| Crystal | Symmetry | System | Functional | Remark | Work function Φ [eV] | measured |
|---|---|---|---|---|---|---|
| FePd5Cu6 | Immm | (001) surface, 17.2 Å film | PBEsol | - | 4.99 | - |
| Mg6PtAg2(10-11) surface | P-3m1 | 3.7 Å thick layer | mBEEF | doubtful | 3.39 | - |
| AuCu3Sn4(10-10) surface | P-3m1 | 7.2 Å thick layer | PBEsol | - | 4.25 | - |
| Y6PdBi2(10-10) surface | P-62m | 7.2 Å thick layer | HSE12s | - | 3.05 | - |
| Hf4NbC5(1 0 0) surface | I4/m | 10.8 Å thick layer | r²SCAN | - | 3.62 | - |
| LaCoNiAs2 | - | thin (100)-oriented layer, ca. 8 Å thick, outermost lanthanum exchanged for cerium | BLYP+U+SOC | doubtful | 3.82 | - |
| Ta3W2Mo | P2/m | (100) surface, 5.6 Å film | PBEsol | - | 3.96 | - |
| RuNi3Al4(1 1 0) surface | P4/mmm | 10.4 Å thick layer | r²SCAN | - | 4.84 | - |
| Ni5GaSe2 | I4/mmm | free-standing 2D crystal, 1-layer-thick film | MS0 | doubtful | 4.79 | - |
| TaNbWMo(1 1 0) surface | P4mm | 11.3 Å thick layer | vdW-DF-C09 | - | 4.38 | - |
| ordered Hf0.5Ti0.5Ni(11-20) surface | R-3m | 8.3 Å thick layer | HSE06 | - | 3.84 | - |
| SnPS3 | - | Tl(Sn) in a sheet, 16.7% Tl-doped | vdW-DF | - | 5.71 | - |
| RuB(0 1 0) surface | Immm | 9.8 Å thick layer | r²SCAN | - | 5.47 | - |
| Au3Sn2Ge2(0 0 1) surface | C2/m | 18.7 Å thick layer | PBEsol | - | 4.59 | - |
| MgNb2Rh3(1 0 1) surface | P4/mmm | 11.2 Å thick layer | r²SCAN | - | 4.04 | - |
| ScAsTe | Pnma | (010) surface, 5.8 Å film | PBEsol | - | 4.43 | - |
| Ba2SrAg(1 0 0) surface | Pnma | 8.5 Å thick layer | HSE06 | - | 2.22 | - |
| Zr2Ta2MoC5(0 1 0) surface | Imm2 | 4.5 Å thick layer | HSE06 | - | 2.99 | - |
| Na3VBr6 | C2 | (100) surface, 10.1 Å film | PBEsol | doubtful: the cells may differ in a second way, such as a distortion that only some of them made, so their differences needn't come from the stated change | 5.23 | - |
| MnNi2Cu(1 0 0) surface | I4/mmm | 5.4 Å thick layer | PBEsol | - | 4.75 | - |
| Ti4CrAlN2(11-20) surface | P-6m2 | 7.3 Å thick layer | HSE06 | doubtful: this k-mesh is coarse for a metal | 3.16 | - |
| Ti2PdN(11-20) surface | P6_3/mmc | 4.4 Å thick layer | r²SCAN | - | 3.67 | - |
| Hf6MnZn5(0 0 1) surface | Immm | 13.7 Å thick layer | vdW-DF-cx | - | 3.88 | - |
| Ba8Ca(1 0 0) surface | I4/mmm | 19.1 Å thick layer | HSE12s | - | 2.34 | - |
| AlB2-type TaB2 | P6/mmm | (10-11) surface, 12.4 Å film | r²SCAN+SOC | - | 4.39 | TaB2 (P6/mmm): work function 4.09 eV (298 K) |
| TaWN(1 0 0) surface | P4/nmm | 7.7 Å thick layer | HSE12s | - | 3.93 | - |
| TiCu3Al2 | P63/mmc | (10-10) surface, 10.6 Å film | HSE06 | - | 4.30 | - |
| Sc2MnC2(0 0 1) surface | C2/m | 10.8 Å thick layer | HSE06 | doubtful | 3.00 | - |
| AuAg2(1 0 0) surface | Immm | 10.0 Å thick layer | PBEsol+D3 | - | 4.60 | - |
| Au3Ag2In2(0 0 1) surface | C2/m | 12.9 Å thick layer | r²SCAN | - | 4.70 | - |
| rutile-type PdF2(0 0 1) surface | - | 3.5 Å thick layer | PBEsol | - | 5.47 | - |
| VPd(1 0 0) surface | Pnma | 13.8 Å thick layer | r²SCAN | - | 4.34 | - |